Computed values

* amorphous In-Ga-Zn oxide (In:Ga:Zn = 4:2:3), O atom (neighbours Zn at 2.01 Å (which has 5 O), In at 2.11 Å (5 O), In at 2.12 Å (5 O), Ga at 2.15 Å (5 O); 2.77 Å from the defect) at an O vacancy (charge +2; the missing O was bonded to 2 In and 1 Ga; nearest metals In at 2.3 Å, In at 2.3 Å, Ga at 2.4 Å, Zn at 2.6 Å and Zn at 3.4 Å): r2SCAN with a full core hole (remark: such values missed their lab check; a learned potential made the glass) O K-edge XANES onset shift (same atom, with defect minus without) 0.09 eV, O K-edge XAS centroid shift vs. the same atom in the defect-free structure 0.14 eV
* amorphous In-Ga-Zn oxide (In:Ga:Zn = 1:1:2), O atom (neighbours Ga at 1.85 Å (which has 4 O), Zn at 1.92 Å (5 O), In at 2.04 Å (5 O); 3.28 Å from the defect) at an O vacancy (charge 0; the missing O was bonded to 1 In, 1 Ga and 2 Zn; nearest metals Ga at 1.6 Å, In at 1.6 Å, Zn at 2.7 Å, Zn at 2.9 Å and Ga at 3.1 Å): r2SCAN with a full core hole (remark: such values missed their lab check; a learned potential made the glass) O K-edge XANES onset shift (same atom, with defect minus without) -0.11 eV, O K-edge XAS centroid shift vs. the same atom in the defect-free structure 0.37 eV
* amorphous In-Zn oxide (In:Zn = 2:1), O atom (neighbours In at 2.08 Å (which has 6 O), In at 2.10 Å (5 O), In at 2.14 Å (5 O); 2.88 Å from the defect) at an O vacancy (charge 0; the missing O was bonded to 3 In; nearest metals In at 1.6 Å, In at 2.0 Å, In at 2.3 Å, In at 3.6 Å and In at 3.6 Å): r2SCAN with a full core hole (remark: such values missed their lab check; a learned potential made the glass; it may ionize in a larger cell) O K-edge XANES onset shift (same atom, with defect minus without) -0.15 eV, O K-edge XAS centroid shift vs. the same atom in the defect-free structure -0.11 eV
* amorphous InGaZnO4 with a low mass density of 5.24 g cm⁻³, O atom (of those within 4 Å) whose 1s level changes most at an O vacancy (charge 0): r2SCAN with a full core hole (remark: such values missed their lab check; a learned potential made the glass; some sites aren't minima in HSE06; some sites include a lasting rearrangement of the glass) shift of the O K-edge absorption threshold with respect to the same atom in the absence of the defect, maximum across 33 sites 0.86 eV, standard deviation (1σ) of the O K-edge absorption onset shift over 33 sites 0.37 eV, O K-edge onset shift relative to the same atom without the defect, averaged over the 4 sites bonded to 1 Ga and 2 Zn -0.04 eV, O K-edge onset shift relative to the same atom without the defect, averaged over the 3 sites bonded to 1 Ga and 3 Zn -0.32 eV, O K-edge onset shift relative to the same atom without the defect, averaged over the 5 sites bonded to 1 In and 2 Ga -0.09 eV, mean change in the O K-edge absorption threshold of each atom on introducing the defect, over the 8 O atoms bonded to 1 In, 1 Ga and 1 Zn -0.28 eV
* In-Zn-O in the amorphous phase (In:Zn at. ratio 1:2), O atom (of those within 4 Å) whose 1s level changes most at an O vacancy (charge 0): r2SCAN with a full core hole (remark: such values missed their lab check; a learned potential made the glass; some sites may ionize in a larger cell; some sites aren't minima in HSE06; some sites include a lasting rearrangement of the glass) O K-edge onset shift relative to the same atom without the defect, averaged over the 8 sites bonded to 2 In and 2 Zn -0.31 eV, O K-edge onset shift relative to the same atom without the defect, averaged over the 3 sites bonded to 1 In and 2 Zn -0.13 eV, O K-edge onset shift relative to the same atom without the defect, averaged over the 9 sites bonded to 1 In and 3 Zn -0.27 eV, O K-edge absorption centroid shift relative to the same atom without the defect, averaged over 26 sites 0.01 eV, O K-edge absorption centroid shift relative to the same atom without the defect, minimum over 26 sites -0.23 eV, change in centroid energy of an atom's O K-edge absorption on introducing the defect, highest of 26 sites 0.37 eV
* amorphous indium gallium zinc oxide with an atomic ratio of In:Ga:Zn = 1:1:4, O atom (neighbours Ga at 1.82 Å (which has 4 O), Zn at 1.90 Å (3 O), Zn at 1.95 Å (4 O); 3.13 Å from the defect) at an O vacancy (charge 0; the missing O was bonded to 3 Zn; nearest metals Zn at 1.6 Å, Zn at 1.7 Å, Zn at 2.1 Å, Zn at 3.0 Å and Zn at 3.0 Å): LAK with a full core hole on r2SCAN geometries (remark: such values missed their lab check; a learned potential made the glass) O K-edge XANES onset shift (same atom, with defect minus without) -0.37 eV, O K-edge XAS centroid shift vs. the same atom in the defect-free structure 0.20 eV
* amorphous indium gallium zinc oxide with an atomic ratio of In:Ga:Zn = 2:3:1, O atom (of a hydroxyl; neighbours In at 2.09 Å (which has 6 O), Ga at 2.15 Å (5 O), In at 2.29 Å (6 O); H at 0.978 Å; 0.98 Å from the defect) at interstitial H (charge +1; as a hydroxyl; nearest metals Ga at 2.5 Å, In at 2.6 Å, Ga at 2.7 Å, In at 2.9 Å and Ga at 2.9 Å): LAK with a full core hole on r2SCAN geometries (remark: such values missed their lab check; a learned potential made the glass) O K-edge XANES onset shift (same atom, with defect minus without) 1.63 eV, O K-edge XAS centroid shift vs. the same atom in the defect-free structure 1.14 eV
* Ga-Zn-O in the amorphous phase (Ga:Zn at. ratio 1:5), O atom (neighbours Ga at 1.88 Å (which has 4 O), Zn at 1.94 Å (4 O), Zn at 2.05 Å (4 O), Zn at 2.27 Å (4 O); 2.79 Å from the defect) at an O vacancy (charge +2; the missing O was bonded to 4 Zn; nearest metals Zn at 2.1 Å, Zn at 2.6 Å, Zn at 2.7 Å, Zn at 2.8 Å and Zn at 3.4 Å): r2SCAN with half a core hole (remark: such values missed their lab check; a learned potential made the glass) O K-edge XANES onset shift (same atom, with defect minus without) -0.24 eV, O K-edge XAS centroid shift vs. the same atom in the defect-free structure 0.12 eV
* amorphous In-Zn oxide (In:Zn = 1:3), O atom (neighbours Zn at 2.06 Å (which has 3 O), In at 2.12 Å (5 O), In at 2.17 Å (5 O), In at 2.33 Å (6 O); 2.72 Å from the defect) at an O vacancy (charge 0; the missing O was bonded to 1 In and 3 Zn; nearest metals Zn at 1.6 Å, Zn at 1.8 Å, Zn at 1.8 Å, In at 2.6 Å and Zn at 3.1 Å): r2SCAN with a full core hole (remark: such values missed their lab check; a learned potential made the glass) O K-edge XANES onset shift (same atom, with defect minus without) -0.39 eV, O K-edge XAS centroid shift vs. the same atom in the defect-free structure 0.02 eV
* In-Zn-O in the amorphous phase (In:Zn at. ratio 1:1), O atom (neighbours Zn at 1.93 Å (which has 4 O), In at 2.03 Å (4 O), Zn at 2.05 Å (5 O), Zn at 2.08 Å (4 O); 2.42 Å from the defect) at an O vacancy (charge +2; the missing O was bonded to 2 In and 2 Zn; nearest metals In at 2.4 Å, In at 2.7 Å, Zn at 2.7 Å, Zn at 2.7 Å and Zn at 2.7 Å): LAK with a full core hole on r2SCAN geometries (remark: such values missed their lab check; a learned potential made the glass) O K-edge XANES onset shift (same atom, with defect minus without) -0.46 eV, O K-edge XAS centroid shift vs. the same atom in the defect-free structure -0.34 eV
* In-Ga-O in the amorphous phase (In:Ga at. ratio 1:2), O atom (of a hydroxyl; neighbours Ga at 1.90 Å (which has 4 O), Ga at 2.15 Å (6 O), In at 2.59 Å (5 O); H at 0.986 Å; 0.99 Å from the defect) at interstitial H (charge +1; as a hydroxyl; nearest metals Ga at 2.3 Å, Ga at 2.7 Å, In at 2.7 Å, Ga at 2.8 Å and Ga at 2.9 Å): r2SCAN with a full core hole (remark: such values missed their lab check; a learned potential made the glass; includes a lasting rearrangement of the glass) O K-edge XANES onset shift (same atom, with defect minus without) 1.61 eV, O K-edge XAS centroid shift vs. the same atom in the defect-free structure 1.11 eV
* amorphous indium gallium zinc oxide with an atomic ratio of In:Ga:Zn = 3:1:1, O atom (neighbours Ga at 1.87 Å (which has 4 O), In at 2.18 Å (5 O), In at 2.26 Å (3 O), In at 2.34 Å (6 O); 2.45 Å from the defect) at an O vacancy (charge 0; the missing O was bonded to 2 In and 1 Ga; nearest metals In at 1.4 Å, Ga at 1.8 Å, In at 2.9 Å, In at 3.3 Å and Zn at 3.5 Å): r2SCAN with half a core hole (remark: such values missed their lab check; a learned potential made the glass; includes a lasting rearrangement of the glass) O K-edge XANES onset shift (same atom, with defect minus without) 0.12 eV, O K-edge XAS centroid shift vs. the same atom in the defect-free structure -0.10 eV
* amorphous indium gallium zinc oxide with an atomic ratio of In:Ga:Zn = 2:1:1, O atom (neighbours Zn at 1.87 Å (which has 4 O), Ga at 1.95 Å (5 O), Zn at 2.07 Å (4 O), In at 2.28 Å (5 O); 2.17 Å from the defect) at an O vacancy (charge +2; the missing O was bonded to 1 In, 1 Ga and 2 Zn; nearest metals Zn at 1.9 Å, Ga at 2.0 Å, In at 2.0 Å, Zn at 2.7 Å and Zn at 3.7 Å): r2SCAN with a full core hole (remark: such values missed their lab check; a learned potential made the glass; includes a lasting rearrangement of the glass) O K-edge XANES onset shift (same atom, with defect minus without) -0.90 eV, O K-edge XAS centroid shift vs. the same atom in the defect-free structure -0.22 eV
* In-Zn-O in the amorphous phase (In:Zn at. ratio 5:1), O atom (of a hydroxyl; neighbours In at 2.18 Å (which has 6 O), In at 2.29 Å (6 O), In at 2.56 Å (6 O); H at 0.975 Å; 0.97 Å from the defect) at interstitial H (charge +1; as a hydroxyl; nearest metals Zn at 2.5 Å, In at 2.6 Å, In at 2.7 Å, In at 2.9 Å and In at 3.1 Å): LAK with a full core hole on r2SCAN geometries (remark: such values missed their lab check; a learned potential made the glass) O K-edge XANES onset shift (same atom, with defect minus without) 2.05 eV, O K-edge XAS centroid shift vs. the same atom in the defect-free structure 0.95 eV
* In-Ga-O in the amorphous phase (In:Ga at. ratio 2:1), O atom (neighbours Ga at 1.88 Å (which has 4 O), In at 2.09 Å (5 O), In at 2.13 Å (5 O); 2.59 Å from the defect) at an O vacancy (charge +2; the missing O was bonded to 4 In; nearest metals In at 2.1 Å, In at 2.2 Å, In at 2.4 Å, In at 2.7 Å and In at 3.2 Å): r2SCAN with a full core hole (remark: such values missed their lab check; a learned potential made the glass) O K-edge XANES onset shift (same atom, with defect minus without) -0.34 eV, O K-edge XAS centroid shift vs. the same atom in the defect-free structure 0.19 eV
* amorphous indium gallium zinc oxide with an atomic ratio of In:Ga:Zn = 1:4:1, O atom (neighbours Ga at 1.93 Å (which has 4 O), Zn at 1.97 Å (4 O), In at 2.24 Å (5 O), In at 2.25 Å (4 O); 2.79 Å from the defect) at an O vacancy (charge 0; the missing O was bonded to 1 In and 2 Ga; nearest metals In at 1.1 Å, Ga at 1.5 Å, Ga at 3.2 Å, Ga at 3.3 Å and Ga at 3.4 Å): LAK with a full core hole on r2SCAN geometries (remark: such values missed their lab check; a learned potential made the glass; includes a lasting rearrangement of the glass) O K-edge XANES onset shift (same atom, with defect minus without) -0.31 eV, O K-edge XAS centroid shift vs. the same atom in the defect-free structure -0.21 eV